DFT results

According to HSE06-D3(BJ)//r2SCAN+rVV10 with a ωB97M-V cluster correction, the etch step (*O)2SiF2 + Cl2(g) → (*O)SiClF2 + *OCl (Cl2 breaking the Si-O back bond; once the site has reacted with 1 HF) on α-cristobalite SiO2(101) slab terminated with F at an areal density of 4.9 nm⁻² (simulation box with 1.63 nm² in-plane area) (remark: not checked against measurements) has an adsorption energy before reaction (negative if bound) of -0.26 eV and a reaction energy (from the separated reactants to the product) of 1.11 eV.
At the RPBE//r2SCAN+rVV10 level, the reaction N-SiH2(NEt2)* + NH2 → N-SiH(NH2)(NEt2)* + H (ligand's substitution by a radical; following N-H* + SiH2(NEt2)2 → N-SiH2(NEt2)* + HNEt2; the grafted Si is bonded to one NH of the surface) on β-Si3N4(0001) with 6.0 NH2 and 6.0 NH per nm² (1.50 nm² cell) (remark: not checked against measurements; an electron probably moves on adsorption; the surface has already gained unpaired spins) shows an adsorption energy before reaction (negative if bound) of -0.10 eV.
According to r2SCAN+rVV10, the reaction O-InMe2* + H2O → O-InMe(OH)* + CH4 (co-reactant's ligand exchange; following O-H* + InMe3 → O-InMe2* + CH4; the grafted In is bonded to one O and one OH of the surface) on monoclinic HfO2(-111) hydroxylated to 2.3 terminal OH/nm² and 2.3 bridging OH/nm² (simulation box cross-sectional area: 1.31 nm2) (remark: not checked against measurements) has an adsorption energy before reaction (negative if bound) of -1.42 eV, a reaction energy (from the separated reactants to the separated products) of -1.68 eV, a reaction energy (from the separated reactants to the adsorbed products, before desorption) of -1.99 eV and a desorption energy of the gaseous product of 0.30 eV.
According to r2SCAN+rVV10, the reaction Si-H* + AlEt3 → Si-Et* + AlHEt2 (ligand's swap with surface hydrogen) on H-terminated Si(100)-(2×1) with one H per dimer atom (simulation box cross-sectional area: 1.18 nm2) (remark: not checked against measurements) has an adsorption energy before reaction (negative if bound) of -0.67 eV, a reaction energy (from the separated reactants to the separated products) of -0.10 eV, a reaction energy (from the separated reactants to the separated products, at the best site found) of -0.15 eV, a reaction energy (from the separated reactants to the adsorbed products, before desorption) of -0.64 eV and a desorption energy of the gaseous product of 0.55 eV.